At the Boltzmann equation in r²SCAN+U, with Ti's mass set to 125 level, CrTi2O5 in P-1 (temperature: 600, mass of: Ti, mass: 125.0) shows a mean fractional linewidth ⟨Γ/ω⟩ at T = 600 K from the phonon BTE (r2SCAN+U, one element assigned a different mass) of 2.96 %, a relative coherence contribution to the lattice thermal conductivity at 600 K (BTE, r2SCAN+U, mass of one element modified) of 10.27 %, a ratio of four-phonon to total scattering for heat-transporting modes at T = 600 K in an r2SCAN+U BTE calculation with the mass of one atomic species altered of 7.1 % and a Λ_50 at 600 K (phonon BTE, r2SCAN+U, mass of one element changed) of 32.7 nm.